DFT results

r2SCAN+rVV10//rev-vdW-DF2 gives Si-terminated CoSi2(111) with an adlayer of OH (periodic surface cell of 1.12 square nanometres) (remark: not checked against measurements; the surface itself rearranges) an average formation energy per adsorbate at a coverage of 13.5 nm⁻², relative to gas-phase H2O and H2 of -1.20 eV.